Calculated properties

* atomic I adsorbed on Si-terminated NbSi2(10-12) precovered with 13.7 Si per nm², 1.53 nm² cell: rev-vdW-DF2 (remark: the surface itself rearranges; the layer has a lower arrangement that the search missed) nearest-neighbour I_ads–Si_surf distance 2.51 Å